DFT results

compound; symmetry; theory; result
potassium nickel chloride (K2NiCl4); I4/mmm; r2SCAN+U+rVV10 shifted to the HSE06 gap; "long-wavelength limit of the optical refractive index n∞ 1.72; high-frequency dielectric constant 2.96; optical constant n at 589 nm 1.75; Δn(λ → ∞) 0.024; birefringence (λ = 589 nm) 0.033; Vd 28"
Cs3La(AsO4)2; P-3m1; r2SCAN shifted to the HSE06 gap; "long-wavelength limit of the optical refractive index n∞ 1.71; high-frequency dielectric constant 2.91; optical constant n at 589 nm 1.73; Δn(λ → ∞) 0.004; birefringence (λ = 589 nm) 0.004; Vd 50"
lithium gold nitride (Li10AuN3); P-6m2; r2SCAN shifted to the HSE06 gap; "long-wavelength limit of the optical refractive index n∞ 2.92; high-frequency dielectric constant 8.52; optical constant n at 589 nm 3.03; Δn(λ → ∞) 0.326; birefringence (λ = 589 nm) 0.539; threshold energy for direct absorption of 1 per micrometer 1.09 eV"
Ra2P2S6; P21/c; r2SCAN+rVV10 shifted to the HSE06 gap; "long-wavelength limit of the optical refractive index n∞ 2.22; high-frequency dielectric constant 4.92; optical constant n at 589 nm 2.30; Δn(λ → ∞) 0.109; birefringence (λ = 589 nm) 0.119; Vd 21"
Ga2SeS2; Cc; r2SCAN shifted to the HSE06 gap; "long-wavelength limit of the optical refractive index n∞ 2.42; high-frequency dielectric constant 5.87; optical constant n at 589 nm 2.56; Δn(λ → ∞) 0.038; birefringence (λ = 589 nm) 0.043; threshold energy for direct absorption of 1 per micrometer 2.86 eV"
cesium thallium selenide (CsTlSe); P4/nmm; r2SCAN+rVV10 shifted to the HSE06 gap; "long-wavelength limit of the optical refractive index n∞ 2.57; high-frequency dielectric constant 6.58; optical constant n at 589 nm 2.94; Δn(λ → ∞) 0.031; birefringence (λ = 589 nm) 0.076; threshold energy for direct absorption of 1 per micrometer 1.62 eV"
potassium lithium magnesium chloride (KLiMgCl4); P21/m; r2SCAN+rVV10 shifted to the HSE06 gap; "long-wavelength limit of the optical refractive index n∞ 1.61; high-frequency dielectric constant 2.60; optical constant n at 589 nm 1.63; Δn(λ → ∞) 0.016; birefringence (λ = 589 nm) 0.017; Vd 50"
BiCoSeO6; P-31c; r2SCAN+U shifted to the HSE06 gap; "long-wavelength limit of the optical refractive index n∞ 2.31; high-frequency dielectric constant 5.32; optical constant n at 589 nm 2.41; Δn(λ → ∞) 0.034; birefringence (λ = 589 nm) 0.043; Vd 16"